1. Mo3SnS7Te (space group P3m1, No. 156), uniaxially strained by +1% along [1-100]: r²SCAN+D3(BJ) lowest q = 0 optical phonon frequency ν_opt (minus sign if imaginary) 15.64 1/cm
2. ScSb2Se2S2Br (space group C2/m, No. 12), +2% strain along the [010] axis, no transverse cell relaxation: HSE06+D3(BJ) computed energy band gap 1.78 eV
3. Ba2PbF6 (space group Immm, No. 71): optB88-vdW isotropic aggregate VS 2.047 km s⁻¹, Debye temperature derived from elastic moduli 257.8 K
4. AlB3PAs3 (space group Pm, No. 6): PET-OMat-S (machine-learned potential) (remark: without LO-TO splitting) ω_max(Γ) 662 1/cm
5. CaLuNO (space group Pmma, No. 51): r²SCAN+D4 hole conductivity effective mass (directional harmonic mean) 0.519 m0
6. Rh3PdPt2O6 (space group C2/m, No. 12): MACE-MPA-0 (machine-learned potential) atomic volume 12.5 Å³ per atom
7. Mg3Y3AgSi2 (space group P-62m, No. 189): PET-OMat-S (machine-learned potential) E_f -0.55 eV atom⁻¹
8. La2MnO4 (space group I4/mmm): EV93 magnetic moment per atom 0.00 Bohr magnetons per atom
9. CaCu2SeS (space group C2/m, No. 12): PET-MAD-S 1.6 (machine-learned potential) isotropic aggregate VS 2.581 km s⁻¹, Debye temperature derived from elastic moduli 325.4 K
10. Ba3TiSn2O9 (space group P-3m1, No. 164): DD-r²SCANH computed energy band gap 5.21 eV
11. Al2BP2As (space group I-4m2), -1% uniaxial strain along [100]: DFT-PBEsol atomic volume 17.9 Å³ per atom
12. HfCuNi (space group I4mm, No. 107): DFT-PBEsol direction-averaged ρλ 13.46 10⁻¹⁶ Ω m², in-plane ρλ product 12.25 10⁻¹⁶ Ω m², out-of-plane (c-axis) ρλ product 16.79 10⁻¹⁶ Ω m², Hill-averaged Poisson ratio 0.329, aggregate compressional wave velocity VP 4.612 km s⁻¹, isotropic aggregate VS 2.327 km s⁻¹